DFT results

Crystal & Case & Functional & Remark & Fermi energy relative to the Si VBM at which charge states +1 and -1 are equally stable [eV] & (+1/-1) charge transition level below the CBM of Si [eV] & E_t − E_v (+1/-1), a-SiO₂ [eV] & (+1/-1) charge transition level below the CBM of amorphous SiO₂ [eV] \\
\hline
H interstitial close to the Si(110)/SiO₂ interface & 1.5 Å into Si from interface 1, 2 Si bonds at q = +1, 1 Si bonds at q = -1 & HSE06 & one site in one model; its depth differs with its charge; this method missed its lab check & 1.00 & 0.12 & 4.54 & 2.93 \\